* Mo(110), with half a layer of O in threefold hollows (2×1), N atom (bonded to O and N, and to 2 Mo of the surface) of intact adsorbed N2O, coverage 0.89 per nm²: r2SCAN+rVV10 (remark: at best metastable, as a reacted form is lower) N–O bond length 1.31 Å, interatomic distance between bonded N atoms 1.33 Å, shortest adsorbate–surface N–Mo distance 2.05 Å, longest N–Mo bond length to the surface 2.30 Å, height above the topmost non-hydrogen atom of the adsorbate-free surface 0.4 Å